Calculated properties

tetragonal Y2MgGe2 in #127, (100)-oriented surface; GGA-PBEsol; surface energy per unit area 1.34 J/m2
Mg24CdZn4Ni3O32 in I4/mmm, (001) surface; r2SCAN+U; surface energy per unit area 1.02 J/m2